Calculated properties

Crystal & Symmetry & System & Theory & Remark & Result \\
\hline
normal spinel magnesium aluminate & - & Ru at an interstitial site, best-case growth conditions for incorporation, μ_Ru = 0 eV with the elemental standard state as zero & r²SCAN with HSE06 band edges & a lower state may be missing; an unsure finite-size correction; not checked against measurements & charge-state +5 formation energy (E$_{F}$ at the VB maximum) -4.69 eV; charge-state +3 formation energy (E$_{F}$ at the VB maximum) -2.69 eV \\
monoclinic gallium(III) oxide & - & Ga-site vacancy complexed with a Mg substitutional on Ga, at Ga sites with 4 O neighbors (average 1.84 Å) and 6 O neighbors (average 2.00 Å), spin moment 2 μB in the -2 charge state and 1 μB in the -3 charge state, with the -3 charge state in a metastable structure & DD-r²SCAN & the pair isn't bound at some charges; the host also self-traps holes; its two charges lie on unlike sites; such values missed their lab check & emission FWHM at 0 K for hole capture in charge state -3 0.59 eV \\
GaN(10$\bar{1}$0) with each surface Ga terminated by one F and each surface N by one H & - & etch step *GaF + HF(g) → *GaF-F + H (on 1 N) (HF splitting its H-F bond), cell area 0.99 nm² & r²SCAN+rVV10 & not checked against measurements; a higher saddle may lie on the way; the saddle covers only a later part of the step & barrier height ΔE‡ above the adsorbed pre-reaction complex 1.72 eV; E(TS) − E(separated reactants) 1.09 eV \\
TiN(001)/a-Ta$_{2}$O$_{5}$/TiN(001) (+5.2 O/nm²) & - & Ta atom (bonded to 6 O at 1.87 to 2.18 Å; bonded to the added O; 3.2 Å into the amorphous Ta2O5 from the electrode's outer plane) at interstitial O (1.8 Å into the amorphous Ta2O5 from the electrode's outer plane) in a stack & LAK ΔSCF on r²SCAN geometries & atoms' shifts narrowly missed their lab check; one small model of the interface; includes a wider rearrangement of the stack; a final state screened by an electron from the metal, up to 1 eV under the poorly screened one; the oxide's binding energies are probably too high & ΔBE (Ta 4f, Fermi-referenced solid minus vacuum-referenced TaF$_{5}$ gas) -10.02 eV \\
SiH(CH$_{3}$)$_{3}$ + CF$_{3}$ → SiH(CH$_{2}$)(CH$_{3}$)$_{2}$ + CHF$_{3}$ (abstraction, gas phase) & - & - & PW6B95-D3(BJ)//ωB97X-D3(BJ) & - & ΔH of reaction at 298 K -14.1 kJ/mol \\
α-cristobalite SiO2(101) with 4.9 single silanols per nm² & - & band of the bend of OH bonded to Si (mixed with the Si-O stretch of OH bonded to Si; one mode per cell) at the reacting site before the step O-Hf(OMe)3* + H2S → O-Hf(OMe)2(SH)* + MeOH (earlier: Hf(OMe)4 monomer binds at O-H and loses OMe as MeOH), 1.6 nm² cell & r²SCAN+rVV10 & such values missed their lab check in r2SCAN+rVV10 & wave number (harmonic) 900 cm^-1 \\
Sb4 cluster adsorbed on clean TiC(100) & - & unreacted with the surface & DFT-PBEsol & the same calculation in r2SCAN+rVV10 missed its lab check & energy difference between heaped or upright and flat-lying structures (former minus latter) 1.39 eV \\
initial complex formed by NiCl$_{2}$ and SiH$_{2}$Cl$_{2}$ en route to Ni(SiHCl$_{2}$)Cl and HCl via gas-phase silylation & - & triplet multiplicity & ωB97X-D3(BJ) & - & H-Cl bond distance (bond that forms during the reaction) 3.00 Å; H-Cl MBO (bond formed on reaction) 0.00 \\
bond cleavage in NH$_{3}$* to yield NH$_{2}$* and H* on Ir(211) with an acetylacetonate adlayer of 1.6 ligands nm⁻² & - & 1.82 nm² cell, acac: acetylacetonate & optB88-vdW//rev-vdW-DF2 & the same calculation in rev-vdW-DF2 missed its lab check on clean surfaces' barriers; the layer rearranges into a lower form than its reference; the layer has a lower arrangement that the search missed; counts from the reactant's rearranged layer; the search may have missed a lower arrangement of the layer & forward barrier E$_{a}$,fwd, referenced to the adsorbed reactant 1.20 eV \\
2H-aluminum nitride & - & Zr substitutional on Al complexed with a Zr substitutional on Al, ground-state structure at each charge state q & DFT-r2SCAN & the spin is unsure; not checked against measurements & defect relaxation volume for q = 0 18.5 Å³; formation energy sensitivity to equibiaxial tensile strain in the (001) plane for the defect with charge 0, ∂E$_{form}$/∂ε -550 meV/%; strain sensitivity of the defect formation energy under [100] uniaxial tensile stress, signed minimum over orientations (q = 0) -199 meV/%; dE_f/dε for uniaxial stress ∥ [100] (ε > 0 in tension, q = 0, max. over orientations) -195 meV/% \\
α-Al2O3 & R-3c & Hf on Al's site next to a vacancy of O, charge 0, spin 1/2, about C1 symmetry, nucleus: Al with 5 O at 1.81 to 2.02 Å, 2.69 Å from the atom with the most spin & DD-PBE0 on HSE06 geometries & the isotropic part lacks core polarization & isotropic component of the aluminum-27 hyperfine interaction 190 MHz; ²⁷Al anisotropic hyperfine constant b (A∥ = a + 2b) 14.9 MHz \\
As substituting for Si at the coincidence interface of tetragonal MoSi2(110) with Ti-terminated TiN(111) & - & substituting on the most open Si site, one solute atom per 0.71 nm², matched at 4:9 surface cells, rotated by 0.1°, TiN strained by 0.9% and 0.6% & DFT-r2SCAN & not checked against measurements; an idealized interface, with no sites tried inside the TiN & energy of the segregated solute minus that of the solute on a substitutional site in bulk MoSi$_{2}$ -0.31 eV \\
hydroxylated bixbyite Y2O3(111), with 3.1 bridging OH per nm² & - & etch step HF(g) → F (on 1 Y) + H (on 1 O) (HF splitting its H-F bond, starting over Y and O), 1.94 nm² supercell & r²SCAN+rVV10 & not checked against measurements & ΔE$_{rxn}$ (separated reactants → product) -1.98 eV \\
TiO$_{2}$ in the rutile structure with Sc on 2 of the Ti sites and 1 O site left vacant in 24 formula units & - & lowest in energy of the arrangements tried, cell shape and volume relaxed, space group P1 & r²SCAN+rVV10 & not checked against measurements & average bond length d$_{av}$ of Ti 1.942 Å; minimum first-shell bond length R$_{min}$ of Ti 1.758 Å; ECN of Ti 5.7; greatest distance of any Ti atom from its ideal site 0.35 Å; average bond length d$_{av}$ of Sc 2.085 Å; minimum first-shell bond length R$_{min}$ of Sc 2.062 Å \\
polar orthorhombic hafnia & No. 29 & N substitutional on O complexed with a Mg substitutional on Hf, charge +3, at a 3-fold site of O, C1 symmetry, local vibrational mode: the highest of 3 & PBEsol at r²SCAN's lattice & its lab check passed, but had no case like this & wave number within the harmonic approximation 1264 cm^-1 \\
a-In–Ga–Zn–O with cation ratio In:Ga:Zn = 2:1:1 & - & In atom (neighbours O at 2.12, 2.18, 2.21 and 2.31 Å; H at 1.74 Å; nearest metal Ga at 3.02 Å; 1.74 Å from the defect) at an O vacancy with one H 2.1 Å away (charge -1; as H on metal; the missing O was bonded to 2 In and 1 Ga; the metals nearest to the vacant site are Ga at 1.5 Å, In at 1.7 Å, In at 2.3 Å, Ga at 3.8 Å and In at 3.9 Å) & HSE06 on r²SCAN geometries & such values missed their lab check, which had only other elements; a learned potential made the glass; metals trap two of the electrons, and in HSE06 such forms are almost never as stable as charge +1 & ¹¹⁵In quadrupolar coupling constant C_Q -414 MHz; asymmetry parameter η of the electric field gradient tensor 0.32 \\
gaseous ReOF3 & - & name: trifluorooxorhenium & binary-encounter-Bethe (BEB) theory on G0W0 levels//ωB97X-D3(BJ) & not checked against measurements & total ionization cross section at an incident electron energy of 100 eV 9.41 Å²; total ionization cross section at an incident electron energy of 200 eV 8.51 Å²; total ionization cross section at an incident electron energy of 500 eV 5.57 Å²; total ionization cross section at an incident electron energy of 1000 eV 3.53 Å² \\
Mo & Im-3m & randomly placed Mg atoms on Mo sites, 6.0 per 100 lattice sites & DFT-PBEsol & - & root-mean-square displacement of atoms from their ideal lattice positions 0.04 Å; largest eigenvalue of the strain tensor relative to the volume-matched perfect crystal, in any cell, accurate to within 2 points 0.1 % \\
Ge(111) with a single hydrogen atom chemisorbed on each first-layer germanium atom & - & etch step (*Ge)3GeH + CF3(g) → (*Ge)3Ge• + CHF3(g) (CF3• taking H), cell area 1.25 nm² & HSE06-D3(BJ)//r²SCAN+rVV10 & this method missed its lab check on barriers; no saddle was found; semilocal DFT tends to lower or remove radicals' barriers; the barrier from the intact adsorbed state is unknown & ΔE$_{overall}$ (maximum of later-state minus earlier-state energy, incl. desorption) 0.16 eV \\
amorphous Ga-Zn mixed oxide with a molar Ga-to-Zn ratio of 1:2 & - & metal atom (of those within 4 Å) whose 1s level changes most at interstitial H (charge +1) & HSE06 ΔSCF on r²SCAN geometries & not checked against measurements; a learned potential made the glass; most sites include a lasting rearrangement of the glass & Ga 2p XPS BE shift variability between sites where the probed atom is Ga (1 SD, n = 10) 0.27 eV \\
amorphous Ga-Zn mixed oxide with a molar Ga-to-Zn ratio of 1:1 & - & O atom (bonded to 2 Ga and 1 Zn; 2.36 Å from the defect) at an O vacancy (charge +2; the missing O was bonded to 2 Ga and 1 Zn; nearest metals Zn at 1.8 Å, Ga at 2.0 Å, Ga at 2.4 Å, Ga at 3.0 Å and Zn at 3.2 Å) & LAK on r²SCAN geometries & such values missed their lab check; a learned potential made the glass; the sign means little, as η is near 1 & NQCC C_Q for ¹⁷O 4.86 MHz \\
the first transition state in the aqueous cleavage of the In-O bond of In(OH)2(H2O)-OIn(OH)2(H2O) (a cluster model of In2O3) by Cl⁻ & - & 3 further explicit waters, etchant at 1 mol/L, a path on which the metal first binds the new group; at this point: In-Cl forms & B3LYP-D4/C-PCM & - & In–O(leaving group) distance 2.109 Å; imaginary frequency (absolute value) 47 cm^-1; forming In–Cl bond distance 3.379 Å; ∠(incoming group···central atom–leaving group) 66 ° \\
reaction PH* → H* + P* on Al/Cu-terminated θ-CuAl2(101) & - & - & optB88-vdW//rev-vdW-DF2 & the same calculation in rev-vdW-DF2 missed its lab check & forward barrier E$_{a}$,fwd, referenced to the adsorbed reactant 0.57 eV \\
Os & P63/mmc & dissolved Re & RPBE on r²SCAN geometries & the same calculation in r2SCAN missed its lab check on differences between solutes & equilibrium activation enthalpy of vacancy-assisted diffusion, with its most stable site as the zero of energy 6.11 eV \\